First-principles data

* fluorite CdF2 [Fm-3m]: DFT-r2SCAN density 6.385 g/cm³, mean distance to the nearest neighbour 2.333 Å, lattice constant a 5.388 Å, mean distance from the Cd site to its 8 nearest neighbours 2.333 Å [measured: density 6.33 g/cm³ (298 K), a = 5.411 Å (fluorite)]
* hafnium selenide HfSe₂ [Fm3̄m]: DFT-PBE density 7.909 g/cm³, mean distance to the nearest neighbour 2.841 Å, lattice constant a 6.562 Å, mean distance from the Se site to its 4 nearest neighbours 2.841 Å [measured: HfSe2 (P-3m1): density 7.46 g/cm³]